orthorhombic CuGeAsTe in I212121, No. 24; r2SCAN+rVV10; shear modulus G: 34 GPa; modulus of elasticity in tension: 87 GPa
BaNi2F6 in P-31m; r2SCAN+U; shear modulus G: 24 GPa; modulus of elasticity in tension: 64 GPa
ZrCo3Ga2 in P-3m1; r²SCAN; shear modulus G: 81 GPa; modulus of elasticity in tension: 206 GPa
half-Heusler BiNiY; r²SCAN; shear modulus G: 55 GPa; modulus of elasticity in tension: 136 GPa